A Zn atom (bonded to 5 O at 2.02 to 2.12 Å) in amorphous InGaZnO_x (In/Ga/Zn molar ratio 3/1/2) (quenched, defect-free, sample ID 4) was studied in LAK on r²SCAN geometries (remark: such values missed their lab check; a learned potential made the glass), where its zinc-67 quadrupolar coupling C_Q equals -18.3 MHz.
Within LAK on r²SCAN geometries, a Zn atom (bonded to 4 O at 1.90 to 2.10 Å) in amorphous InGaZnO₄ with a low mass density of 5.24 g cm⁻³ (quenched, defect-free, sample ID 8) (remark: such values missed their lab check; a learned potential made the glass) is found to have a zinc-67 quadrupolar coupling C_Q of -23.0 MHz.
A Zn atom (neighbours O at 1.93, 2.02, 2.02 and 2.03 Å; nearest metal Zn at 2.93 Å; 3.92 Å from the defect) at interstitial H (charge +1; as a hydroxyl; nearest metals Zn at 2.3 Å, In at 2.5 Å, Zn at 2.6 Å, In at 2.7 Å and Zn at 3.2 Å) in amorphous In-Ga-Zn oxide (In:Ga:Zn = 1:1:2) was studied in LAK on r²SCAN geometries (remark: such values missed their lab check; a learned potential made the glass), where its zinc-67 quadrupolar coupling C_Q equals 17.3 MHz and its EFG tensor asymmetry equals 0.60.
A Zn atom (bonded to 4 O at 1.91 to 2.15 Å) in amorphous InGaZnO_x (In/Ga/Zn molar ratio 1/3/6) (quenched, defect-free, sample ID 2) was studied in LAK on r²SCAN geometries (remark: such values missed their lab check; a learned potential made the glass), where its zinc-67 quadrupolar coupling C_Q equals 49.5 MHz.
A Zn atom (bonded to 4 O at 1.89 to 2.09 Å) in amorphous In-Ga-Zn oxide (In:Ga:Zn = 4:2:3) (defect-free, quenched sample 1) was studied in HSE06 on r²SCAN geometries (remark: such values missed their lab check; a learned potential made the glass), where its zinc-67 quadrupolar coupling C_Q equals -27.0 MHz.
Within HSE06 on r²SCAN geometries, a Zn atom (bonded to 4 O; 3.69 Å from the defect) at an O vacancy holding one H (charge +1; as H on metal; the missing O was bonded to 2 Ga and 1 Zn; nearest metals Ga at 1.8 Å, Zn at 2.1 Å, Ga at 2.3 Å, Zn at 2.9 Å and In at 3.2 Å) in amorphous InGaZnO_x (In/Ga/Zn molar ratio 2/1/2) (remark: such values missed their lab check; a learned potential made the glass) is found to have a zinc-67 quadrupolar coupling C_Q of -22.1 MHz.
Within DFT (r2SCAN), a Zn atom (bonded to 5 O; 2.46 Å from the defect) at interstitial H (charge +1; as a hydroxyl; nearest metals Ga at 2.3 Å, Zn at 2.5 Å, In at 2.7 Å, Ga at 2.7 Å and Zn at 2.8 Å) in amorphous In-Ga-Zn oxide (In:Ga:Zn = 2:1:1) (remark: such values missed their lab check; a learned potential made the glass; the sign means little, as η is near 1) is found to have a zinc-67 quadrupolar coupling C_Q of 27.7 MHz and an EFG tensor asymmetry of 0.98.
A Zn atom (bonded to 4 O; 3.48 Å from the defect) (the higher in coupling of 2 such) at an O vacancy (charge 0; the missing O was bonded to 3 Ga; nearest metals Ga at 1.4 Å, Ga at 1.7 Å, Ga at 1.9 Å, Zn at 3.5 Å and Zn at 3.5 Å) in amorphous InGaZnO_x (In/Ga/Zn molar ratio 1/3/2) was studied in LAK on r²SCAN geometries (remark: such values missed their lab check; a learned potential made the glass), where its zinc-67 quadrupolar coupling C_Q equals 17.5 MHz.
A Zn atom (neighbours O at 1.88, 1.90 and 2.39 Å; H at 1.75 Å; nearest metal Zn at 2.70 Å; 1.75 Å from the defect) at an O vacancy holding one H (charge +1; as H on metal; the missing O was bonded to 2 In and 2 Zn; nearest metals In at 2.1 Å, Zn at 2.2 Å, In at 2.5 Å, Zn at 2.7 Å and Zn at 2.7 Å) in a-In-Zn-O (cation ratio In:Zn = 1:3) was studied in LAK on r²SCAN geometries (remark: such values missed their lab check; a learned potential made the glass; the sign means little, as η is near 1), where its zinc-67 quadrupolar coupling C_Q equals -39.3 MHz and its EFG tensor asymmetry equals 0.94.
A Zn atom (bonded to 4 O; 2.46 Å from the defect) at interstitial H (charge -1; as a hydroxyl; nearest metals Zn at 2.1 Å, In at 2.4 Å, Zn at 2.5 Å, Zn at 2.6 Å and Zn at 2.9 Å) in amorphous InGaZnO_x (In/Ga/Zn molar ratio 5/1/6) was studied in DFT (r2SCAN) (remark: such values missed their lab check; a learned potential made the glass; the structure isn't a minimum in HSE06; it may ionize in a larger cell; metals trap two of the electrons, and in HSE06 such forms are almost never as stable as charge +1; includes a lasting rearrangement of the glass), where its zinc-67 quadrupolar coupling C_Q equals 15.5 MHz and its EFG tensor asymmetry equals 0.67.
A Zn atom (bonded to 4 O; 2.88 Å from the defect) at an O vacancy (charge 0; the missing O was bonded to 2 Ga and 2 Zn; nearest metals Ga at 1.4 Å, Ga at 1.6 Å, Zn at 2.3 Å, Zn at 2.8 Å and Zn at 2.9 Å) in a-Ga-Zn-O (cation ratio Ga:Zn = 1:1) was studied in LAK on r²SCAN geometries (remark: such values missed their lab check; a learned potential made the glass), where its zinc-67 quadrupolar coupling C_Q equals 29.3 MHz.
Within HSE06 on r²SCAN geometries, a Zn atom (bonded to 4 O; 3.29 Å from the defect) at an O vacancy holding one H (charge -1; as H on metal; the missing O was bonded to 1 In, 1 Ga and 2 Zn; nearest metals Zn at 1.6 Å, In at 1.6 Å, Zn at 2.1 Å, Zn at 2.4 Å and Ga at 2.9 Å) in amorphous InGaZnO_x (In/Ga/Zn molar ratio 1/1/4) (remark: such values missed their lab check; a learned potential made the glass; it may ionize in a larger cell; metals trap two of the electrons, and in HSE06 such forms are almost never as stable as charge +1) is found to have a zinc-67 quadrupolar coupling C_Q of 13.4 MHz.